First-principles data

With r2SCAN, we obtain for AlInAg2Te4 (I-4) (temperature: 300) a r2SCAN BTE lattice thermal conductivity along c at 300 K of 1.56 W/mK.
With r2SCAN, we obtain for sodium metaaluminate (P63/mmc) (temperature: 300, grain: 2) a r2SCAN BTE lattice thermal conductivity along c at 300 K of 13.16 W/mK.
With r2SCAN+rVV10, we obtain for Be2PoTe (P-4m2) (temperature: 300) a r2SCAN BTE lattice thermal conductivity along c at 300 K of 35.32 W/mK.
With r2SCAN+rVV10, we obtain for antiperovskite BiMg3N (temperature: 300) a r2SCAN BTE lattice thermal conductivity along c at 300 K of 6.98 W/mK.